Compound  Case  Theory  Remark  Result
a 3-atom Cu cluster on monolayer 1T-HfS2  lowest heaped or upright form  r2SCAN+rVV10  -  shortest Cu-Cu distance in the cluster 2.32 Å; shortest distance to a surface S atom 2.22 Å; overall charge state of the cluster from Bader charge analysis 0.68 e; Hirshfeld net spin population N↑ − N↓ of the cluster 0.0 μB; adhesion energy relative to the free cluster frozen in its supported geometry (positive = bound) 3.87 eV
4-atom Cu cluster on TiN(111), with a full layer of O in the places of the next N, and H on one O in three  minimum-energy piled-up or vertical arrangement  r2SCAN+rVV10  an idealized termination  shortest Cu-Cu distance in the cluster 2.25 Å; shortest distance to a surface O atom 1.86 Å; overall charge state of the cluster from Bader charge analysis 0.69 e; Hirshfeld net spin population N↑ − N↓ of the cluster 0.7 μB; adhesion energy relative to the free cluster frozen in its supported geometry (positive = bound) 3.00 eV